First-principles data

Calculations on Ca2Pd5Cu5 (Pmmm) with r²SCAN yield a states at the Fermi level of 0.32 per eV per atom.

With r²SCAN, we obtain for Ba2NiSn6 (#164) a states at the Fermi level of 0.38 per eV per atom.

Calculations on Ag5HgSbO6 (#163) with r²SCAN yield a states at the Fermi level of 0.029 per eV per atom.

With r²SCAN, we obtain for Cu10GaAl6 (#162) a states at the Fermi level of 0.20 per eV per atom.

With r²SCAN, we obtain for PdPt14Al (Amm2) a states at the Fermi level of 1.53 per eV per atom.

With r²SCAN, we obtain for Hf3IrSi3 (#12) a states at the Fermi level of 0.42 per eV per atom.

With r²SCAN, we obtain for Y6PdZn (I4/mmm) a states at the Fermi level of 0.98 per eV per atom.

Calculations on ScZrPdPt (#216) with r²SCAN yield a states at the Fermi level of 0.81 per eV per atom.